Computed values

ScAsS [No. 62] / DFT (r2SCAN) / nearest neighbours (As–As) 2.45 Å / nearest neighbours (Sc–S) 2.60 Å
Sr2CuAu4Ga3 [P-4m2] / DFT (r2SCAN) / volume 21.1 Å³ per atom